tetragonal Au2BrI (P4_2cm), isolated sheet, N = 4 layers / r2SCAN+D3(BJ) (remark: doubtful) / ionization energy: 3.52 eV
monoclinic LiBeN(001) surface (P2_1/c), 7.1 Å thick film / N12 / ionization energy: 4.68 eV
orthorhombic KHS(100) surface (Cmcm), 4.6 Å thick film / PBEsol / ionization energy: 4.72 eV
CaMnF6 (C2/m), (010) surface, 8.6 Å film / HSE06 / ionization energy: 9.57 eV
ThNCl (P4/nmm), (100) surface, 12.1 Å film / HSE12+SOC / ionization energy: 5.28 eV
monoclinic Cd2HgSeTe2(010) surface (Cm), 6.8 Å thick film / r²SCAN / ionization energy: 5.46 eV
o-LuFeO3(100) surface, 8.3 Å thick film / HSE06 / ionization energy: 6.01 eV
YBiO3 (R-3), (0001) surface, 19.7 Å film / LDA / ionization energy: 6.42 eV